Ag$_8$Si (C2/m, monoclinic) was studied in LDA, where its calculated band gap equals 0.00 eV.

Within HISS, LaYSc2Zn2In2 (P-4m2) is found to have a calculated band gap of 0.00 eV.

Within r2SCAN+rVV10+SOC, the (110) surface of Zr4AuAg (P4/mmm) (9.2 Å film) is found to have a calculated band gap of 0.00 eV.

TaTiRu$_4$Rh$_2$Al$_4$ (I4mm, tetragonal) was studied in LDA, where its calculated band gap equals 0.00 eV.

Within r2SCAN, In$_2$Ga$_2$Se$_3$S (Fmm2, orthorhombic) (remark: doubtful: the gap is so narrow that the bands may be crossed or inverted) is found to have a calculated band gap of 0.04 eV.

CsRbCu$_2$F$_6$ (I422, tetragonal) was studied in PBEsol+DMFT, where its calculated band gap equals 4.86 eV.

Within r2SCAN, a sheet of PtTeCl2 (P-1) (1 layer) is found to have a calculated band gap of 1.74 eV.

Within PBEsol, a slab model of the (11$\bar{2}$0) surface of SrPdSb (approximately 9 Å thick, indexed in the ordered unit cell, with P on the outermost Sb sites) is found to have a calculated band gap of 0.00 eV.

The (001) surface of TaNb6Mo2 (C2/m) (9.2 Å film) was studied in HSE06, where its calculated band gap equals 0.00 eV.

HgZn$_2$SSe$_2$ (Imm2, orthorhombic) was studied in HISS, where its calculated band gap equals 1.77 eV.

Within HSE06, L21 DyAu2In is found to have a calculated band gap of 0.00 eV.

the TbAl$_2$Si$_2$ (11$\bar{2}$0) surface (P$\bar{3}$m1, trigonal) (4.2 Å thick film) was studied in PBEsol, where its calculated band gap equals 0.00 eV.